With LAK on r²SCAN geometries, we obtain for a Ga atom (bonded to 5 O at 1.85 to 2.09 Å) in amorphous indium gallium oxide with an atomic In:Ga ratio of 1:1 (pristine structure from quench run 6) (remark: such values missed their lab check; a learned potential made the glass) a ⁷¹Ga quadrupole coupling C_Q (eQV_zz/h) of -16.8 MHz.

With r²SCAN on HSE06 geometries, we obtain for a complex of substitutional Sb and substitutional Te (SbSi–TeSi) in diamond cubic Si in Fd3̄m, No. 227 (charge 0, spin 1/2, about C3v symmetry, nucleus: Si with 4 Si at 2.36 Å, 4.48 Å from the atom with the most spin, mean of 3 alike) (remark: the cell is far too small for this state) a spin-up minus spin-down electron count in the atom's Voronoi cell of 0.002 electrons.